r2SCAN gives Ca6Al2O in Fm-3m a mass density of 2.148 g/cc, an avg. NN distance rNN of 2.637 Å, an a-axis length of 9.865 Å and an avg. NN distance at the Al site (12 neighbors) of 3.489 Å. HSE06 gives Na4ZnSb2 in R-3m, No. 166 a mass density of 2.911 g/cc, an avg. NN distance rNN of 2.893 Å, an a-axis length of 5.404 Å, a c lattice constant of 27.12 Å and an avg. 1NN shell distance (Sb site) of 2.491 Å. HSE06 gives Pb2SeTe in Imma, No. 74 a mass density of 8.063 g/cc, an avg. NN distance rNN of 3.140 Å, an a-axis length of 8.977 Å, a b-axis length of 12.69 Å and a c lattice constant of 8.979 Å. r2SCAN predicts that KBaHgSb in P4_2/mmc, No. 131 has a mass density of 5.737 g/cc and an avg. NN distance rNN of 3.606 Å. r2SCAN gives Nb3In in Pm-3n, No. 223 (+1.5% uniaxial deformation along [110]) a mass density of 8.753 g/cc, an avg. NN distance rNN of 2.728 Å, a shortest In–X distance (X in the first shell) of 2.950 Å, a distance from In to its farthest first-shell neighbor of 2.982 Å and an average transverse strain of -0.796 %. r2SCAN+rVV10 predicts that InGaSSe2 in P3m1, No. 156 has a mass density of 5.419 g/cc, an avg. NN distance rNN of 2.589 Å, an a-axis length of 3.773 Å, a c lattice constant of 9.310 Å and an avg. NN distance at the Ga site (6 neighbors) of 2.618 Å. r2SCAN predicts that Ag2HgGeO4 in C2, No. 5 has a mass density of 7.761 g/cc and an avg. NN distance rNN of 1.951 Å. r2SCAN+D3(BJ) gives C18F12 in C2/c a mass density of 2.077 g/cc, an avg. NN distance rNN of 1.347 Å, an a-axis length of 24.28 Å, a b-axis length of 5.278 Å, a c lattice constant of 11.14 Å and a β angle of the conventional unit cell of 95.52 degrees. r2SCAN gives NiCu2Sn4 in R-3m, No. 166 a mass density of 8.052 g/cc, an avg. NN distance rNN of 2.582 Å, an a-axis length of 4.208 Å, a c lattice constant of 26.66 Å and an avg. NN distance at the Ni site (8 neighbors) of 2.617 Å. r2SCAN+rVV10 predicts that HfRuBr6 in P-31m, No. 162 has a mass density of 5.543 g/cc, an avg. NN distance rNN of 2.554 Å, a c lattice constant of 6.048 Å and an avg. NN distance at the Br site (2 neighbors) of 2.577 Å. r2SCAN gives Pt2GeSn in Pmma a mass density of 12.80 g/cc and an avg. NN distance rNN of 2.678 Å. HSE06 gives Mg2LaBiO6 in R3, No. 146 (R3-ordered, unlike-pair fraction 62%) a mass density of 6.387 g/cc, an avg. NN distance rNN of 2.094 Å, an a-axis length of 5.505 Å and a c lattice constant of 29.27 Å. r2SCAN predicts that Mg3Si2GeP6 in C2, No. 5 has a mass density of 2.535 g/cc, an avg. NN distance rNN of 2.340 Å, an a-axis length of 13.00 Å, a b-axis length of 5.344 Å, a c lattice constant of 7.979 Å and a β angle of the conventional unit cell of 113.7 degrees. Experiment gives HgSe (sphalerite, F-43m) a density of 8.25 g/cm³. r2SCAN gives wurtzite mercury selenide in P6_3mc, No. 186 a mass density of 7.808 g/cc, an avg. NN distance rNN of 2.680 Å, an a-axis length of 4.378 Å, a c lattice constant of 7.163 Å and an avg. NN distance at the Se site (4 neighbors) of 2.683 Å. PBEsol gives Cd4SSe3 in P4/mmm, No. 123 a mass density of 6.848 g/cc, an avg. NN distance rNN of 2.749 Å, an a-axis length of 3.949 Å, a c lattice constant of 11.18 Å and an avg. NN distance at the Cd site (6 neighbors) of 2.793 Å. In the lab, CoIn2 (CuMg2 type, Fddd) shows a density of 8.68 g/cm³. r2SCAN gives CoIn2 in Fm-3m, No. 225 (remark: doubtful: a missing or small moment may come from starting with too little spin, or none) a mass density of 8.260 g/cc, an avg. NN distance rNN of 2.661 Å, an a-axis length of 6.145 Å and an avg. NN distance at the Co site (8 neighbors) of 2.661 Å. r2SCAN predicts that Zr2Nb2Ge3 in C2/m, No. 12 has a mass density of 7.532 g/cc, an avg. NN distance rNN of 2.694 Å, an a-axis length of 10.65 Å, a b-axis length of 3.678 Å, a c lattice constant of 7.154 Å and a β angle of the conventional unit cell of 112.8 degrees. r2SCAN gives Ti3FeS6 in R-3 a mass density of 3.962 g/cc, an avg. NN distance rNN of 2.348 Å, an a-axis length of 5.845 Å, a c lattice constant of 16.66 Å and an avg. NN distance at the Fe site (6 neighbors) of 2.313 Å. HSE06+D3 predicts that C4H10N4Se2 in P-1 (at 4 GPa) has a mass density of 2.557 g/cc, an avg. NN distance rNN of 1.149 Å and an avg. 1NN shell distance (Se site) of 1.841 Å. PBEsol predicts that BaMnAl6 in P4/mmm has a mass density of 3.637 g/cc, an avg. NN distance rNN of 2.681 Å, an a-axis length of 4.323 Å, a c lattice constant of 8.653 Å and an avg. NN distance at the Ba site (16 neighbors) of 3.486 Å. r2SCAN gives Pb2HfSnO6 in Fm-3m, No. 225 a mass density of 9.713 g/cc, an avg. NN distance rNN of 2.215 Å, an a-axis length of 8.205 Å and an avg. NN distance at the Sn site (6 neighbors) of 2.041 Å. In experiments on CuBiS2 (emplectite, Pnma), the density is 6.429 g/cm³ (calculated from X-ray cell). PBEsol predicts that CuBiS2 in R-3m, No. 166 has a mass density of 7.332 g/cc, an avg. NN distance rNN of 2.611 Å, an a-axis length of 3.841 Å, a c lattice constant of 17.90 Å and an avg. NN distance at the Cu site (6 neighbors) of 2.540 Å. r2SCAN gives Nb4InAlC2 in P-6m2, No. 187 a mass density of 7.348 g/cc, an avg. NN distance rNN of 2.377 Å, an a-axis length of 3.142 Å, a c lattice constant of 14.21 Å and an avg. NN distance at the Nb site (3 neighbors) of 2.185 Å. r2SCAN predicts that Sn7C7Si2 in P3m1 has a mass density of 5.844 g/cc, an avg. NN distance rNN of 2.065 Å, an a-axis length of 3.606 Å, a c lattice constant of 24.51 Å and an avg. NN distance at the C site (4 neighbors) of 2.125 Å.